Calculated properties

4H-SnS$_{2}$, biaxial ε$_{∥}$ = +1.5%, (0001) plane by r2SCAN+D3(BJ) => strain normal to the (0001) plane -1.130 %
Al$_{6}$Zn$_{2}$Cu (P$\bar{6}$2m, #189) by HSE06 => density of states within about 0.2 eV of the Fermi level 0.241 states/eV per atom